formula; functional; remark; result
amorphous Ga2O3; r2SCAN meta-GGA; a learned potential made the glass; "optical dielectric constant 3.55; density 5.26 g/cm³"
amorphous oxide of indium and zinc, metal atomic ratio 5:1; DD-PBE0; a learned potential made the glass; optical dielectric constant 4.09
Si(111), with one CH3 on each top Si atom; r²SCAN on r²SCAN+rVV10 geometries; -; out-of-plane electronic dielectric constant at the center of a thin slab 10.5
InP(110) (clean surface); r²SCAN on r²SCAN+rVV10 geometries; -; out-of-plane electronic dielectric constant at the center of a thin slab 10.1
a-InGaZnO_x (In:Ga:Zn = 3:1:1); DD-PBE0; a learned potential made the glass; optical dielectric constant 3.85
amorphous oxide of indium and hafnium, metal atomic ratio 5:1; DD-PBE0; "a learned potential made the glass; not checked against measurements"; optical dielectric constant 4.11
chlorinated monoclinic HfO2(-111), with 2.3 terminal Cl and 6.9 bridging Cl per nm²; r²SCAN on r²SCAN+rVV10 geometries; -; out-of-plane electronic dielectric constant at the center of a thin slab 4.6
a-InGaZnO_x (In:Ga:Zn = 2:2:1); DD-PBE0; a learned potential made the glass; optical dielectric constant 3.60
amorphous In2O3; DD-PBE0; a learned potential made the glass; optical dielectric constant 4.11
Ge(100)-(2×1), with one Cl on each dimer atom; r²SCAN on r²SCAN+rVV10 geometries; -; out-of-plane electronic dielectric constant at the center of a thin slab 14.2
a-InGaZnO_x (In:Ga:Zn = 2:3:1); r2SCAN meta-GGA; a learned potential made the glass; "optical dielectric constant 3.91; density 5.81 g/cm³"
amorphous oxide of indium and gallium, metal atomic ratio 3:1; r2SCAN meta-GGA; a learned potential made the glass; "optical dielectric constant 4.28; density 6.51 g/cm³"
amorphous InGaZnO4 of low density (4.75 g/cm³); r2SCAN meta-GGA; a learned potential made the glass; "optical dielectric constant 3.38; density 4.75 g/cm³"
bare GaN(10-10); r²SCAN on r²SCAN+rVV10 geometries; -; out-of-plane electronic dielectric constant at the center of a thin slab 6.0
fluorinated wurtzite ZnO(0001), with 5.6 bridging F per nm²; r²SCAN on r²SCAN+rVV10 geometries; the slab has an unscreened polarization field; out-of-plane electronic dielectric constant at the center of a thin slab 4.5
bare 4H-SiC(11-20); r²SCAN on r²SCAN+rVV10 geometries; -; out-of-plane electronic dielectric constant at the center of a thin slab 7.4